First-principles data

| Crystal | Symmetry | Functional | Calculated density [g/cm³] | Energy above the convex hull of competing phases [meV atom⁻¹] | Crystal binding energy relative to isolated atoms [eV per atom] |
|---|---|---|---|---|---|
| GaTaO4 | C2/m | r2SCAN+rVV10 | 7.05 | 33 | 6.51 |